Within r²SCAN+SOC, Cu2NaKTe2 in P-3m1 (remark: doubtful: it includes the strain energy of another functional's geometry) is found to have a ΔEf of -0.6 eV/atom.
Al2Ga2InP5 in I-4m2 was studied in LDA, where its ΔEf equals -0.4 eV/atom.
Ca4CdO5 in C2/m was studied in MS0 (remark: doubtful: it includes the strain energy of another functional's geometry), where its ΔEf equals -2.7 eV/atom.
Pt3Co in P4/mmm was studied in LDA (remark: doubtful: it includes the strain energy of another functional's geometry), where its ΔEf equals 0.0 eV/atom.
Within WC, TiWO4 in P2_1 (remark: doubtful: it includes the strain energy of another functional's geometry) is found to have a ΔEf of -2.5 eV/atom.
Cd6Mg4SeS3Te6 in C2 was studied in SevenNet-0 (machine-learned potential), where its ΔEf equals -0.7 eV/atom.
InGaB3Sb5 in Cm was studied in PET-MAD-S 1.6 (machine-learned potential), where its ΔEf equals 0.2 eV/atom.
Within r²SCAN+SOC, Ir2LaB2C in I4/mmm is found to have a ΔEf of -0.6 eV/atom.